First-principles data

Within SevenNet-l3i5 (machine-learned potential), the magnesium scandium vanadium oxide Mg2ScVO6 in R3 (remark: without LO-TO splitting) is found to have a highest zone-center phonon of 695 cm-1. the barium mercury bismuth antimonide BaHg2BiSb in P2_1/m was studied in r²SCAN, where its volume equals 32 Å³/atom. Within HSE06, ZrNi3Ge2Si2 in Pm is found to have a bulk modulus of 128 GPa. Within MACE-MPA-0 (machine-learned potential), the cerium nickel germanide Ce2NiGe in P2_1/m is found to have a lowest optical phonon at the zone centre (negative if imaginary) of 46.68 cm⁻¹. Within HSE06, ScIr2Cd intermetallic in Fm-3m (with the lattice vectors of ScIr2In) is found to have a density of states within about 0.2 eV of the Fermi level of 0.354 states/eV per atom and a mean Fermi velocity of 8.853 10⁵ m/s. Mn2SnPb3 intermetallic in Fmm2 (+2.4% (001) biaxial strain) was studied in GGA-PBEsol (remark: doubtful), where its energy relative to the unstrained cell equals 8.886 meV/atom. NiAuPd3In in P-6m2 was studied in RPA@r2SCAN, where its formation energy equals -0.2 eV/atom. Within TPSS, the palladium bismuth telluride Pd2BiTe3 in P-3m1 (remark: doubtful: it includes the strain energy of another functional's geometry) is found to have a formation energy of -0.3 eV/atom.